Calculated properties

Q: What does ωB97M-V//ωB97X-D3(BJ) give for dissociative electron ionisation of an isolated AlOF2 molecule giving neutral AlOF, F⁺ and 2 outgoing electrons (remark: not checked against measurements)?
A: The thermochemical threshold E_th(0 K) is 22.40 eV.

Task: estimate the r²SCAN+rVV10 result for a freestanding (112)-oriented tetragonal ZrO2 (P42/nmc) thin film with a thickness of 10 cation layers (indexed with a = 3.6 Å, b = 3.6 Å, c = 5.2 Å, no adsorbates) (remark: not checked against measurements).
Answer: surface stress σ_s parallel to the 5.08 Å side of the cell (+ tensile, − compressive) -2.20 N/m, surface stress component perpendicular to the 5.08 Å axis (positive in tension) 5.35 N/m and shear surface stress abs(f_12) (axis 1 along the 5.08 Å lattice vector) 0.02 N/m

Q: What does rev-vdW-DF2//r²SCAN+rVV10 give for the reaction Ru(EtCp)(NC4H4) → C11H12NRu* + H* (by C-H scission; Ru(EtCp)(NC4H4) = (ethylcyclopentadienyl)(pyrrolyl)ruthenium) at a full inhibitor layer of acetic acid (bound by AcOH → C2H3O2* + ½ H2; 7.6 per nm²) on Ru (0001), bare (1.57 nm² surface unit cell) (remark: not checked against measurements; an inhibitor lifts off the surface, over an unknown barrier; from a constrained structure, not a true saddle; includes a rearrangement of the surface; the inhibitors move aside, over an unknown barrier)?
A: The transition-state energy relative to the separated reactants is 5.82 eV, the activation barrier from the adsorbed state is 6.28 eV and the ΔE_TS = E_TS(with inhibitor) − E_TS(without inhibitor), best site on each surface is 8.89 eV.

Task: estimate the HSE06 ΔSCF result for a Zn atom (bonded to 4 O at 1.97 to 2.07 Å; 6.1 Å into the amorphous InGaZn4O7 from the interface) in a stack of non-crystalline HfO2 layer over a non-crystalline InGaZn4O7 underlayer (remark: atoms' shifts narrowly missed their lab check; one small model of the interface).
Answer: zinc 2p binding energy minus its average over the interior of the amorphous InGaZn4O7 layer 0.33 eV

Task: estimate the rev-vdW-DF2 result for the reaction Mo(N(CH3)2)4* → Mo(N(CH3)2)3* + N(CH3)2* on Mo(111) (remark: this method puts whole depositions too far uphill).
Answer: reaction energy with each species adsorbed separately -3.11 eV

Q: What does B2GP-PLYP-D3(BJ)//ωB97X-D3(BJ) give for gaseous BH3(thf) (name: trihydrido(tetrahydrofuran)boron) (remark: not checked against measurements; the ion is at best metastable)?
A: The negative-ion vertical detachment energy (ion made up of loosely held fragments) is 0.23 eV.

Q: What does LAK on r²SCAN geometries give for an O atom (bonded to 1 In and 4 Zn; to 1 In and 3 Zn without the defect; 3.11 Å from the defect) at interstitial H (charge -1; as a hydroxyl; nearest metals Zn at 2.2 Å, In at 2.5 Å, In at 2.7 Å, Ga at 3.3 Å and Ga at 3.3 Å) in amorphous mixed oxide of indium, gallium and zinc in the atomic proportions 3:1:2 (remark: such values missed their lab check; a learned potential made the glass; the structure isn't a minimum in HSE06; it may ionize in a larger cell; metals trap two of the electrons, and in HSE06 such forms are almost never as stable as charge +1; includes a lasting rearrangement of the glass)?
A: The ¹⁷O C_Q is 0.75 MHz.

Task: estimate the LAK ΔSCF on r²SCAN geometries result for a Ga atom (with a share of the trapped electrons; neighbours O at 1.88, 1.92 and 1.94 Å; nearest metal In at 2.62 Å; 2.08 Å from the defect) at an O vacancy holding one H (charge -1; as H on metal; the missing O was bonded to 2 In, 1 Ga and 1 Zn; nearest metals Ga at 2.1 Å, In at 2.1 Å, Zn at 2.4 Å, In at 2.5 Å and In at 3.6 Å) in amorphous In-Ga-Zn oxide (In:Ga:Zn = 3:2:1) (remark: not checked against measurements; a learned potential made the glass; metals trap two of the electrons, and in HSE06 such forms are almost never as stable as charge +1; includes a lasting rearrangement of the glass; without the cell's charged background, about 0.2 eV higher per unit of positive charge).
Answer: Ga 2p core-level binding energy shift relative to the Ga average in the defect-free film 0.02 eV

Q: What does PBEsol on HSE06 geometries give for Al on Si's site next to Al on Si's site in diamond cubic Si (space group Fd-3m) (charge -1, spin 1/2, about D3d symmetry, nucleus: Si with 4 Si at 2.36 Å, 4.37 Å from the atom with the most spin, mean of 6 alike) (remark: the isotropic part lacks core polarization)?
A: The ²⁹Si isotropic hyperfine coupling constant is 1.21 MHz and the A_dip(²⁹Si) (A∥ = A_iso + 2A_dip) is -0.26 MHz.

Task: estimate the B3LYP-D4/C-PCM result for the first transition state in the aqueous cleavage of the Si-O bond of Si(OH)3-OAl(OH)3⁻ (a cluster model of a silicate of Al) by HF2⁻ (3 further explicit waters, etchant at 1 mol/L, associative path; at this point: Si-F forms) (remark: continuum solvation is poor at so high a charge).
Answer: Si-O bond distance (bond to the leaving group) 1.620 angstrom, magnitude of the imaginary frequency ν‡ 160 cm^-1, incipient Si–F bond length 2.085 angstrom and attack angle relative to the bond to the leaving group 87 °

Q: What does ωB97M-V//ωB97X-D3(BJ) give for the gas-phase dissociation Zn(iPr) → Zn + iPr (remark: not checked against measurements)?
A: The bond dissociation energy (BDE) at 0 K is 0.26 eV.

Task: estimate the LDA on r²SCAN+rVV10 geometries result for the Mo/o-Hf0.5Zr0.5O2/Mo stack in short circuit ((001)-oriented Pca2_1 film, (110)-oriented metal) (8 cation planes thick, ordered alloy, bcc Mo strained to fit the film, abrupt single-domain model, polarization counted from cubic fluorite, polarized from bottom to top, with one O vacancy between cation planes 7 and 8 from the bottom, on a site that is fourfold in the bulk, one per 79 Å², neutral cell) (remark: not checked against measurements).
Answer: uncorrected vacancy formation energy referenced to O2 at 0 K 5.96 eV